Calculated properties

Crystal  Case  Functional  Remark  Apparent activation barrier, referenced to the gas-phase reactant [eV]
the reaction Ir(EtCp)(chd)* → Ir(cyclo[CH2CHCHCHCHCH])(EtCp)* + H* on Ir(100)  chd: 1,3-cyclohexadiene  RPBE//rev-vdW-DF2  -  0.80
elementary step SiH3N(CH3)2* → N(CH3)2* + SiH3* on CoSi(100) (Co/Si termination) precovered with 1.3 N,N'-diisopropylacetamidinate per nm²  1.56 nm² cell, iPr-amd: N,N'-diisopropylacetamidinate  r²SCAN+rVV10//rev-vdW-DF2  the same calculation in rev-vdW-DF2 missed its lab check on clean surfaces' barriers; the program warned about an electronic state; only an estimate, as no saddle converged; the slab's lower magnetic state isn't used  -0.24